Formula & Symmetry & experimental value & Theory & Remark & Result \\
\hline
rock-salt RbCl & Fm-3m & zone-centre LO phonon = 173 cm⁻¹ (NaCl structure, 80 K, inelastic neutron scattering), Debye temperature = 165 K & r2SCAN+rVV10 & - & phonon cut-off frequency ν$_{max}$ 179 cm-1; frequency of the highest longitudinal optical (LO) mode at the Γ point 179 cm-1; ⟨ω$_{ph}$⟩ 97 cm-1; Debye temperature from the mean lattice vibrational frequency 187 K; largest gap in the phonon spectrum 12 cm-1; ZPE 18.1 meV per atom \\
PrZr$_{3}$F$_{15}$ (praseodymium zirconium fluoride) & No. 160 & - & r2SCAN & - & phonon cut-off frequency ν$_{max}$ 683 cm-1; frequency of the highest longitudinal optical (LO) mode at the Γ point 664 cm-1; ⟨ω$_{ph}$⟩ 273 cm-1; Debye temperature from the mean lattice vibrational frequency 523 K; largest gap in the phonon spectrum 52 cm-1; ZPE 50.7 meV per atom \\
CaBiO3 & R3 & - & r2SCAN & - & phonon cut-off frequency ν$_{max}$ 597 cm-1; frequency of the highest longitudinal optical (LO) mode at the Γ point 594 cm-1; ⟨ω$_{ph}$⟩ 286 cm-1; Debye temperature from the mean lattice vibrational frequency 549 K; largest gap in the phonon spectrum 41 cm-1; ZPE 53.2 meV per atom \\
gamma′-gallium selenide & No. 166 & GaSe (hexagonal, P63/mmc): Debye temperature = 190 K (0 K) & r2SCAN+rVV10 & - & phonon cut-off frequency ν$_{max}$ 311 cm-1; ⟨ω$_{ph}$⟩ 163 cm-1; Debye temperature from the mean lattice vibrational frequency 313 K; largest gap in the phonon spectrum 45 cm-1; ZPE 30.4 meV per atom; isochoric specific heat capacity (298 K) 0.315 J/(g K) \\
BaSm2NiO5 & Immm & - & r2SCAN+U & - & phonon cut-off frequency ν$_{max}$ 754 cm-1; frequency of the highest longitudinal optical (LO) mode at the Γ point 754 cm-1; ⟨ω$_{ph}$⟩ 270 cm-1; Debye temperature from the mean lattice vibrational frequency 519 K; largest gap in the phonon spectrum 132 cm-1; ZPE 50.3 meV per atom \\
La$_{2}$FeSbO$_{7}$ & No. 74 & - & r2SCAN+U & - & phonon cut-off frequency ν$_{max}$ 721 cm-1; ⟨ω$_{ph}$⟩ 325 cm-1; Debye temperature from the mean lattice vibrational frequency 623 K; largest gap in the phonon spectrum 0 cm-1; ZPE 60.4 meV per atom; isochoric specific heat capacity (298 K) 0.385 J/(g K) \\
hexagonal Cs$_{2}$NaGaF$_{6}$ & - & - & r2SCAN & - & phonon cut-off frequency ν$_{max}$ 521 cm-1; ⟨ω$_{ph}$⟩ 221 cm-1; Debye temperature from the mean lattice vibrational frequency 424 K; largest gap in the phonon spectrum 61 cm-1; ZPE 41.1 meV per atom; isochoric specific heat capacity (298 K) 0.469 J/(g K) \\
Ca$_{2}$CrN$_{3}$ (calcium chromium nitride) & No. 2 & - & r2SCAN & - & phonon cut-off frequency ν$_{max}$ 939 cm-1; frequency of the highest longitudinal optical (LO) mode at the Γ point 938 cm-1; ⟨ω$_{ph}$⟩ 375 cm-1; Debye temperature from the mean lattice vibrational frequency 719 K; largest gap in the phonon spectrum 113 cm-1; ZPE 69.8 meV per atom \\
SrAgBiSe$_{3}$ (strontium silver bismuth selenide) & No. 11 & - & r2SCAN+rVV10 & - & phonon cut-off frequency ν$_{max}$ 184 cm-1; frequency of the highest longitudinal optical (LO) mode at the Γ point 184 cm-1; ⟨ω$_{ph}$⟩ 104 cm-1; Debye temperature from the mean lattice vibrational frequency 199 K; largest gap in the phonon spectrum 0 cm-1; ZPE 19.3 meV per atom \\
ZnNi2IrO6 & R3 & - & r2SCAN+U & - & phonon cut-off frequency ν$_{max}$ 688 cm-1; ⟨ω$_{ph}$⟩ 357 cm-1; Debye temperature from the mean lattice vibrational frequency 685 K; largest gap in the phonon spectrum 25 cm-1; ZPE 66.4 meV per atom; isochoric specific heat capacity (298 K) 0.406 J/(g K) \\
Ta$_{2}$Pt$_{3}$S$_{8}$ (tantalum platinum sulfide) & No. 55 & - & r2SCAN & - & phonon cut-off frequency ν$_{max}$ 408 cm-1; ⟨ω$_{ph}$⟩ 238 cm-1; Debye temperature from the mean lattice vibrational frequency 457 K; largest gap in the phonon spectrum 60 cm-1; ZPE 44.3 meV per atom; isochoric specific heat capacity (298 K) 0.237 J/(g K) \\
YMnInSe$_{3}$ (yttrium manganese indium selenide) & No. 11 & - & r2SCAN+rVV10 & - & phonon cut-off frequency ν$_{max}$ 253 cm-1; frequency of the highest longitudinal optical (LO) mode at the Γ point 253 cm-1; ⟨ω$_{ph}$⟩ 125 cm-1; Debye temperature from the mean lattice vibrational frequency 239 K; largest gap in the phonon spectrum 0 cm-1; ZPE 23.2 meV per atom \\
holmium orthovanadate (HoVO$_{4}$) & No. 141 & - & r2SCAN & - & phonon cut-off frequency ν$_{max}$ 976 cm-1; frequency of the highest longitudinal optical (LO) mode at the Γ point 972 cm-1; ⟨ω$_{ph}$⟩ 387 cm-1; Debye temperature from the mean lattice vibrational frequency 742 K; largest gap in the phonon spectrum 267 cm-1; ZPE 71.9 meV per atom \\
zinc germanium arsenide (ZnGeAs$_{2}$) & No. 115 & - & r2SCAN & may be too low, without LO-TO splitting & phonon cut-off frequency ν$_{max}$ 296 cm-1 \\
CuFeP$_{2}$O$_{7}$ & No. 1 & - & r2SCAN+U & may be too low, without LO-TO splitting & phonon cut-off frequency ν$_{max}$ 1145 cm-1 \\
tantalum dioxide (TaO$_{2}$) & No. 88 & - & r2SCAN & - & phonon cut-off frequency ν$_{max}$ 779 cm-1; ⟨ω$_{ph}$⟩ 359 cm-1; Debye temperature from the mean lattice vibrational frequency 689 K; largest gap in the phonon spectrum 82 cm-1; ZPE 66.8 meV per atom; isochoric specific heat capacity (298 K) 0.268 J/(g K) \\
CaMgSn intermetallic & No. 189 & - & r2SCAN & may be too low, without LO-TO splitting & phonon cut-off frequency ν$_{max}$ 268 cm-1 \\
SbAsTeSe$_{2}$ & No. 160 & - & r2SCAN+rVV10 & may be too low, without LO-TO splitting & phonon cut-off frequency ν$_{max}$ 219 cm-1 \\
HfZr2Pt4Sb4 & I-42m & - & r2SCAN & - & phonon cut-off frequency ν$_{max}$ 231 cm-1; ⟨ω$_{ph}$⟩ 141 cm-1; Debye temperature from the mean lattice vibrational frequency 270 K; largest gap in the phonon spectrum 10 cm-1; ZPE 26.2 meV per atom; isochoric specific heat capacity (298 K) 0.161 J/(g K) \\
Ba$_{2}$GaGeN & No. 11 & - & r2SCAN+rVV10 & may be too low, without LO-TO splitting & phonon cut-off frequency ν$_{max}$ 616 cm-1 \\
Y$_{3}$CuSnS$_{7}$ (yttrium copper tin sulfide) & No. 173 & - & r2SCAN & - & phonon cut-off frequency ν$_{max}$ 397 cm-1; frequency of the highest longitudinal optical (LO) mode at the Γ point 397 cm-1; ⟨ω$_{ph}$⟩ 198 cm-1; Debye temperature from the mean lattice vibrational frequency 380 K; largest gap in the phonon spectrum 15 cm-1; ZPE 36.8 meV per atom \\
Sr4SbPO & I4mm & - & r2SCAN+rVV10 & - & phonon cut-off frequency ν$_{max}$ 434 cm-1; frequency of the highest longitudinal optical (LO) mode at the Γ point 379 cm-1; ⟨ω$_{ph}$⟩ 152 cm-1; Debye temperature from the mean lattice vibrational frequency 291 K; largest gap in the phonon spectrum 20 cm-1; ZPE 28.2 meV per atom \\
CdI2-type titanium dichloride & - & - & r2SCAN+U+rVV10 & - & phonon cut-off frequency ν$_{max}$ 331 cm-1; frequency of the highest longitudinal optical (LO) mode at the Γ point 331 cm-1; ⟨ω$_{ph}$⟩ 192 cm-1; Debye temperature from the mean lattice vibrational frequency 368 K; largest gap in the phonon spectrum 20 cm-1; ZPE 35.7 meV per atom \\
Th(NO$_{3}$)$_{2}$(OH)$_{2}$·2H$_{2}$O & No. 15 & - & r2SCAN+rVV10 & - & phonon cut-off frequency ν$_{max}$ 3684 cm-1; frequency of the highest longitudinal optical (LO) mode at the Γ point 3684 cm-1; ⟨ω$_{ph}$⟩ 868 cm-1; Debye temperature from the mean lattice vibrational frequency 1665 K; largest gap in the phonon spectrum 1821 cm-1; ZPE 161.4 meV per atom \\
dicalcium nitride (Ca$_{2}$N) & No. 166 & - & r2SCAN+rVV10 & - & phonon cut-off frequency ν$_{max}$ 488 cm-1; ⟨ω$_{ph}$⟩ 253 cm-1; Debye temperature from the mean lattice vibrational frequency 486 K; largest gap in the phonon spectrum 0 cm-1; ZPE 47.1 meV per atom; isochoric specific heat capacity (298 K) 0.692 J/(g K) \\
AlTaS$_{4}$ (aluminum tantalum sulfide) & No. 10 & - & r2SCAN+rVV10 & has imaginary modes; may be too low, without LO-TO splitting & phonon cut-off frequency ν$_{max}$ 426 cm-1 \\
MgTa2O6 & Pmn21 & - & r2SCAN & - & phonon cut-off frequency ν$_{max}$ 939 cm-1; frequency of the highest longitudinal optical (LO) mode at the Γ point 939 cm-1; ⟨ω$_{ph}$⟩ 374 cm-1; Debye temperature from the mean lattice vibrational frequency 717 K; largest gap in the phonon spectrum 151 cm-1; ZPE 69.5 meV per atom \\
NaY(BH4)4 & C2221 & - & r2SCAN & - & phonon cut-off frequency ν$_{max}$ 2586 cm-1; frequency of the highest longitudinal optical (LO) mode at the Γ point 2586 cm-1 \\
SrMg$_{2}$O$_{3}$ (strontium magnesium oxide) & No. 71 & - & r2SCAN & - & phonon cut-off frequency ν$_{max}$ 679 cm-1; frequency of the highest longitudinal optical (LO) mode at the Γ point 679 cm-1; ⟨ω$_{ph}$⟩ 344 cm-1; Debye temperature from the mean lattice vibrational frequency 660 K; largest gap in the phonon spectrum 0 cm-1; ZPE 64.0 meV per atom \\
BaPb$_{2}$IF$_{5}$ & No. 129 & - & r2SCAN & - & phonon cut-off frequency ν$_{max}$ 380 cm-1; frequency of the highest longitudinal optical (LO) mode at the Γ point 373 cm-1; ⟨ω$_{ph}$⟩ 160 cm-1; Debye temperature from the mean lattice vibrational frequency 307 K; largest gap in the phonon spectrum 0 cm-1; ZPE 29.8 meV per atom \\
C$_{14}$H$_{18}$O$_{12}$S$_{2}$Zn & No. 2 & - & r2SCAN+rVV10 & - & phonon cut-off frequency ν$_{max}$ 3691 cm-1; frequency of the highest longitudinal optical (LO) mode at the Γ point 3691 cm-1 \\
MnFeSi (manganese iron silicide) & No. 189 & - & r2SCAN & - & phonon cut-off frequency ν$_{max}$ 434 cm-1; ⟨ω$_{ph}$⟩ 250 cm-1; Debye temperature from the mean lattice vibrational frequency 479 K; largest gap in the phonon spectrum 41 cm-1; ZPE 46.4 meV per atom; isochoric specific heat capacity (298 K) 0.472 J/(g K) \\